Simulation summary

Calculations on a Zn atom (bonded to 4 O; 3.66 Å from the defect) at an O vacancy (charge +2; the missing O was bonded to 1 In and 3 Zn; nearest metals Zn at 2.3 Å, Zn at 2.3 Å, Zn at 2.5 Å, In at 2.5 Å and Zn at 3.1 Å) in amorphous In-Zn-O with In:Zn = 1:3 with LAK on r²SCAN geometries (remark: such values missed their lab check; a learned potential made the glass; includes a lasting rearrangement of the glass) yield a QCC C_Q for Zn-67 of 22.5 MHz.
Calculations on a F atom occupying a C lattice site paired with a C-on-Si antisite defect in 4H-SiC (at the h site of Si and the k site of C, spin moment 1 μB in charge state +2 and 0 μB in charge state +1) with DD-r²SCAN (remark: may be a broken-symmetry spin state) yield a total mass-weighted distortion ΔQ (+2/+1) of 3.46 amu^½ Å and a maximum ionic displacement between the +2 and +1 charge states of 0.69 Å.
Calculations on Al(C2H5)Cl adsorbed on Al-terminated D023-ZrAl3(110) with RPBE//rev-vdW-DF2 (remark: the same calculation in rev-vdW-DF2 missed its lab check) yield a formation energy relative to Al(s), CH4(g), HCl(g) and H2(g) of -0.13 eV.
With r2SCAN, we obtain for the recoil ejection of Zn from the surface of OH-terminated a-InGaZnO4, reconstructed, with 3.4 Br/nm² substituted for OH (kick along the outward normal to Zn, 3 Zn-O and 1 Zn-Br bonds to the surface, 1.80 Å below the highest atom, 1.16 nm² cell at 0 K) (remark: a learned potential made the glass) a ⟨d(Zn-O)⟩ to the surface before the kick of 1.97 Å, a Zn–Br bond length to the surface before the recoil of 2.46 Å, a q(Zn) of the kicked atom (Bader partitioning, before recoil) of 1.22 e, an average QTAIM charge of the Br atoms directly bonded to it before the impulse of -0.53 e and an average QTAIM charge of the O atoms directly bonded to it before the impulse of -1.26 e.
With PBEsol on HSE06 geometries, we obtain for a Ti interstitial in diamond-cubic Ge (Fd-3m) (at the measured lattice, charge +1, spin 3/2, about Td symmetry, nucleus: Ge with 4 Ge at 2.43 to 2.52 Å and 1 Ti at 2.57 Å, 2.57 Å from the atom with the most spin, mean of 4 alike) (remark: the isotropic part lacks core polarization) a ⁷³Ge Fermi contact hyperfine interaction of -0.50 MHz and an anisotropic ⁷³Ge hyperfine coupling constant b (A∥ = a + 2b) of -0.16 MHz.
Calculations on Ge–Si bond oxidation by aqueous H2O2/HF in the GeH(SiH3)2-SiH3 cluster model of SiGe (3 additional explicit water molecules, 1 M preassociated etchant, stepwise oxidation) with LC-ωPBE-D3(BJ)/SMD//B3LYP-D4 (remark: this method missed its lab check; no saddle was found, so a constrained structure stands in for it) yield a G(TS1) − G(separated reactants) for Si–O bond formation with H transfer at 25 °C of 116.7 kJ mol⁻¹.
Calculations on a freestanding (101)-oriented tetragonal ZrO2 (P42/nmc) thin film with a thickness of 6 cation layers (indices referred to a 3.6 × 3.6 × 5.2 Å cell, clean surfaces, 2 In substituting for Zr and 1 O vacancy per 45 Å² surface cell, dopants in the top cation layer) with one-shot HSE06 on r²SCAN+rVV10 orbitals and geometries (remark: not checked against measurements; the k-mesh can miss a band edge) yield an ionization energy of the surface near the dopants of 7.66 eV, an ionization energy at the surface far from the dopants of 7.75 eV, an electron affinity Eea of the film face nearer the dopant atoms of 2.74 eV, a far-side electron affinity of 2.83 eV and a calculated band gap (counting any surface states) of 4.92 eV.
Calculations on fcc Cu Σ5(210)[001] STGB (Au on a host site at the boundary) (1 Au/(0.14 nm² GB), tension ⊥ GB, T = 0 K, fixed lateral cell, 30-site bicrystal, min. width 3.6 Å, GB–GB distance 12 Å, ε vs. clean bicrystal length, tension > 0) with PBEsol (remark: not fully relaxed) yield a normal traction at 24.75% strain of 14.6 GPa, a normal traction at 25.5% strain of 13.9 GPa and a normal traction at 27% strain of 13.7 GPa.
With ωB97M-V/C-PCM//B3LYP-D4, we obtain for aqueous-phase Si–Ge bond scission by HF + H3O⁺ in the SiGe model cluster SiH(GeH3)2-GeH3 (extra explicit H2O: 3, etchant: 1 mol/L, preassociated, pathway: direct, no adduct) (remark: this method missed its lab check; a lower path may exist; ωB97M-V's barriers for Ge and SiGe are far above those from measured etch rates) a Gibbs free energy barrier at 25 °C (largest rise from the reactants or any preceding minimum) of 167.8 kJ mol⁻¹ and a log10 of the reaction rate per bond in 1/s from the Eyring equation at 25 °C with the preassociated etchant complex at 1 M of -16.6.
Calculations on an N atom (bonded to 1 Al at 1.90 Å and 3 Ga at 1.95 to 2.00 Å; 3.1 Å from the defect's centre; 1.6 Å into the Al0.25Ga0.75N from the interface at the N face (000-1) of GaN) at an N vacancy (charge 0; spin moment 1 μB; 1.6 Å into the Al0.25Ga0.75N from the interface at the N face (000-1) of GaN) in a stack of pseudomorphic Al0.25Ga0.75N on GaN(0001) with HSE06 ΔSCF (remark: atoms' shifts narrowly missed their lab check; one small model of the interface; the alloy is an ordered stand-in; the mean of any spin-split line) yield a defect-induced shift in the N 1s binding energy of the same atom of 0.00 eV.
Calculations on the surface reaction HN(CH3)2_ads → CH3NHCH2_ads + H_ads on CoSi2(110), Co/Si termination with RPBE//rev-vdW-DF2 yield an activation energy (Ea) relative to the adsorbed reactant state of 1.17 eV and an energy of the activated complex relative to the reactant in the gas phase of 0.66 eV.
With r²SCAN on r²SCAN+rVV10 geometries, we obtain for intact adsorbed tBuNH2 on amorphous SiO2 surface at a coverage of 4.1 OH per nm² (adsorption density 0.69 nm⁻²) (remark: one small patch, and a learned potential made the glass; the surface is metastable, as it has a lower form; at best metastable, as a reacted form is lower) a vacuum-level shift upon adsorption (vs. the adsorbate-free surface) of -0.06 eV.
Calculations on SiH3CH3 adsorbed on Si-terminated IrSi(011) (axes b < a < c) precovered with 8.9 CH3 per nm² (1.57 nm² surface supercell) with optB88-vdW//rev-vdW-DF2 (remark: the same calculation in rev-vdW-DF2 missed its lab check on clean surfaces; the layer rearranges into a lower form than its reference) yield an adsorption energy E_ads (negative = bound) of -0.35 eV.
With r2SCAN, we obtain for a Ga atom (with a share of the trapped electrons; neighbours O at 1.82, 1.88 and 1.93 Å; nearest metal Ga at 2.44 Å; 5.41 Å from the defect) at interstitial H (charge -1; as a hydroxyl; nearest metals Ga at 2.4 Å, Zn at 2.5 Å, Zn at 2.7 Å, Ga at 3.2 Å and Ga at 3.2 Å) in amorphous Ga-Zn-O with Ga:Zn = 2:1 (remark: such values missed their lab check; a learned potential made the glass; metals trap two of the electrons) a C_Q(⁷¹Ga) of 15.7 MHz and an asymmetry parameter η of the electric field gradient tensor of 0.88.
Calculations on the reaction Al(C2H5)3* → Al(C2H5)2* + C2H5* on Al/Cu-terminated η2-CuAl(001) (axes b < c < a) with rev-vdW-DF2 (remark: the saddle has no imaginary mode on a rigid slab) yield a stretched Al-C bond length in the TS geometry (bond breaking) of 2.71 Å, a net Bader charge of the adsorbate at the transition state of -0.36 e and a ΔZPE‡ (forward) of 0.00 eV.
Calculations on a Mo atom occupying a Zn lattice site in wurtzite ZnO (P63mc) (total magnetization (μB): 0 for q = +4, 1 for q = +3) with r2SCAN (remark: an unsure charge correction; one charge would lose its carrier to a band; such values missed their lab check) yield a photoluminescence linewidth at 0 K for recombination of a conduction-band electron with the defect in charge state +4 of 0.39 eV.
With r²SCAN+rVV10, we obtain for the reaction HF(g) → HF(surface, split or whole) on rearranged form of fluorinated α-Al2O3(1-102), with terminal F and bridging F, after adsorbing 4.9 HF per nm² (surface unit cell of 1.22 nm²) (remark: not checked against measurements; a rebuilt layer, which a real surface needn't reach) an average reaction energy from zero to this coverage of -1.49 eV and an avg. reaction energy, initial coverage 3.3 nm⁻², final coverage as stated of -1.19 eV.
With r²SCAN+rVV10, we obtain for Ta substituting for Co at the Si-terminated CoSi2(111)/bilayer graphene coincidence interface (substituting for Co 0.5 Å from the interface plane, one solute atom per 1.10 nm², matched at 3:7 surface cells, rotated by 10.9°, graphene strained by 0.1% and 0.1%) (remark: not checked against measurements; an idealized interface, with no sites tried inside the graphene; the boundary rebuilt around the solute; the solute relaxes over 1 Å off that site) a segregation energy from its most stable form, off the lattice sites beside an empty Co site, in bulk CoSi2 (negative if bound) of -1.74 eV.
With r²SCAN on r²SCAN+rVV10 geometries, we obtain for an F atom (in F4W; bonded to W, and to Co of the surface; one of 2 alike) of the adsorbed product of the step WF5* → WF4* + F* (earlier: WF6 dissociates at its bond to F) on bare Co(0001) (coverage 1.19 per nm²) (remark: the product may have lower forms) a ground-state QTAIM charge of F of -0.66 e, a Bader atomic charge q(F) in the core-hole final state, hole charge counted of -0.02 e and a Bader electron gain ΔN of the adsorbate in response to core ionization (overestimates the transferred charge) of 0.74.
With HSE06 on r²SCAN+rVV10 geometries, we obtain for polar orthorhombic (Pca21) Hf0.5Zr0.5O2 with Sr on 3.12% of the cation sites and compensating vacancies on 1.56% of the O sites ((001) epitaxial film, 0% biaxial strain, alloy modeled by one Zr16Hf15SrO63 SQS, polarization reversal of 32 formula units along the lowest path found without constraints) (remark: not checked against measurements) a switching barrier Eb of 37.1 meV per formula unit.
Calculations on the reaction Te (adatom) + P (top layer) → Te (top layer) + P (adatom) (an adatom's exchange into the top layer) on clean GaP(110) (1.25 nm² cell) with transition-state theory on HSE06-D3(BJ)//r²SCAN+rVV10 (remark: not checked against measurements) yield a log10[k(400 °C)/s⁻¹] of 4.8, a log10[k(550 °C)/s⁻¹] of 6.3 and a log10[k(700 °C)/s⁻¹] of 7.3.
With rev-vdW-DF2, we obtain for the reaction CH3OH* → CH3O* + H* on Mo(321) precovered with 7.2 Cl per nm² (1.11 nm² cell) (remark: not checked against measurements) a reaction energy with each species adsorbed separately of -1.22 eV.
Calculations on the recoil ejection of HfF from the surface of amorphous HfO2 with 6.7 OH per nm², then with OH replaced by F at 1.7 per nm² (entire HfF fragment knocked perpendicularly away from the surface, initially held by 5 Hf–O bonds with its Hf atom 3.22 Å lower than the highest atom, lateral cell area 1.19 nm², 0 K) with r2SCAN (remark: not checked against measurements; a learned potential made the glass) yield an energy to remove a neutral HfF fragment to infinity without any relaxation of 19.77 eV.
With r²SCAN+rVV10, we obtain for the etch step (*Ge)2(*SiCl)GeCl → (*Ge)2GeCl2 + *Si (Cl moving from its neighbour; once the site has reacted with 1 Cl2) on bare Si0.5Ge0.5(100), with buckled dimers (p(2×2)) (1.22 nm² cell) (remark: one random arrangement of the alloy; so low a frequency is only rough) a lower bound on the wavenumber of the unstable (imaginary) mode at the TS of 82 cm⁻¹.
Calculations on an O atom (neighbours In at 2.08 Å (which has 5 O), In at 2.13 Å (6 O), In at 2.27 Å (6 O), In at 2.47 Å (7 O)) in amorphous In-Ga oxide (In:Ga = 2:1) (defect-free, quenched sample 8) with HSE06 ΔSCF on r²SCAN geometries (remark: not checked against measurements; a learned potential made the glass) yield a core-electron binding energy shift ΔCEBE of O 1s from the O mean in the defect-free film of -0.12 eV.
With PBEsol, we obtain for randomly placed Pt atoms on Ni sites in NiSi2 (Fm-3m) (c = 12.1/100 per lattice site, or 36% relative to Ni sites only) a typical dNN(Pt–Pt) of 3.90 Å, a typical shortest Pt–Ni distance for each Pt atom of 3.87 Å, a typical shortest Pt–Si distance for each Pt atom of 2.45 Å, a typical dNN(Ni–Ni) of 3.81 Å, a typical shortest Ni–Si distance for each Ni atom of 2.33 Å and a typical dNN(Si–Si) of 2.62 Å.
Calculations on a Nb atom occupying a Zr lattice site paired with a Cl atom occupying an O lattice site in monoclinic ZrO2 (P21/c) (charge -2, on the O site with 3 Zr at 2.05 to 2.16 Å, atom: Cl with 3 Zr at 2.45 to 3.27 Å, 1 Nb at 2.46 Å and 8 O at 2.67 to 3.14 Å, part of the defect) with r²SCAN ΔSCF (remark: such values missed their lab check, which had only other elements) yield a Cl 2p core-level shift with respect to Cl_O in the +1 charge state of -0.95 eV, a Cl 2p initial-state CLS vs. Cl_O (q = +1) of -0.82 eV and a final-state component of the Cl 2p CLS (vs. Cl_O with q = +1) of -0.13 eV.
Calculations on a Ga atom (bonded to 4 O; 2.76 Å from the defect) at interstitial H (charge +1; as a hydroxyl; nearest metals Zn at 2.6 Å, Ga at 2.8 Å, In at 2.8 Å, In at 2.8 Å and Ga at 2.9 Å) in non-crystalline In–Ga–Zn oxide with [In]:[Ga]:[Zn] = 2:1:3 with r2SCAN (remark: such values missed their lab check; a learned potential made the glass; includes a lasting rearrangement of the glass) yield a C_Q(⁷¹Ga) of -12.9 MHz and an asymmetry parameter η of the electric field gradient tensor of 0.69.
Calculations on the reaction CHCHNH2* → CHCHNH* + H* on Al-terminated Ni2Al3(10-11) with r²SCAN+rVV10//rev-vdW-DF2 (remark: the same calculation in rev-vdW-DF2 missed its lab check) yield an activation energy (Ea) relative to the adsorbed reactant state of 1.14 eV.
Calculations on perovskite-type SrZrO3 with 1 Sr on the Zr sublattice and 1 vacancy on the O sublattice per 8 formula units (relaxed to zero stress, lowest-energy configuration sampled, SG P1) with r²SCAN+rVV10 (remark: not checked against measurements) yield an effective coordination number of Zr of 5.7, a Δr_max(Zr) from the ideal site of 0.23 Å and a Δr_max(O) from the ideal site of 0.74 Å.
Calculations on GaAs (F-43m) with Tl on 3.12% of the Ga sites (6.9×10²⁰ cm⁻³) (periodic array of neutral dopants, at the undoped r2SCAN lattice, no spin-orbit coupling) with TASK on r²SCAN geometries (remark: not checked against measurements) yield a cell volume times rms matrix element of the dopant potential between conduction states separated by 0.96 Å⁻¹ and lying 0.42 eV from the band edge of 16 eV Å³.
With r2SCAN, we obtain for tetragonal SnO2 (P42/mnm) with 2.08% of the O atoms replaced by I (1.1×10²¹ cm⁻³) (periodic charge-neutral dopants, lattice of the undoped crystal from r2SCAN, site point group m, no spin-orbit coupling) (remark: not checked against measurements; another form is close in energy, and other methods may prefer it) a calculated mean height above the valence band edge of the impurity band in the forbidden gap of 0.23 eV, a calculated energy of the in-gap impurity band bottom with respect to the valence band edge of 0.08 eV, a calculated upper edge of the dopant-induced band in the gap with respect to the valence-band maximum of 0.37 eV, a filling factor of the impurity band within the energy gap of 100 %, a proportion of the impurity-induced gap states residing on iodine of 25 % and a weight of the in-gap impurity band on the neighbors of I of 4 %.